Computed values

crystal  system  theory  net Bader charge of the nitrogen atom in the ground state [e]  final-state Bader charge of N, including the core-hole charge [e]
β-Si3N4(10-10) with 4.5 NH2 and 4.5 NH per nm²  surface N atom (bonded to 2 H and Si, and to Al of the adsorbate; donating an H bond to N; level with the adsorbate-free surface's top heavy atom; one of 2 alike) beside intact adsorbed AlCl3, coverage 0.76 per nm²  r2SCAN on r2SCAN+rVV10 geometries  -1.75  -1.51